Density, by material and method

MnCl2·4H2O (P21/c). Calculations give 2.14 g/cm³ with r2SCAN+U+rVV10. In the lab it is 2010 kg/m³, or 2.01 g/cm³ (monoclinic, 298 K) and 2.0146 g/cm³ (283 K).

NbBe3 (R-3m). Calculations give 4.75 g/cm³ with r2SCAN+rVV10, 4.73 g/cm³ with DFT-PBE and 4.74 g/cm³ with DFT (r2SCAN). Experiment gives 4.726 g/cm³ (X-ray density).

K2LaCl5 (Pnma). Calculations give 2.99 g/cm³ with r2SCAN+rVV10. Measurements give 2.89 g/cm³ (Y2HfS5 type).

KLiMn2Si4O12 (C2/m). Calculations give 3.24 g/cm³ with r2SCAN+U. In the lab it is 3.26 g/cm³ (norrishite, printed as specific gravity) and 3.25 g/cm³ (norrishite 1M, single crystal, measured specific gravity).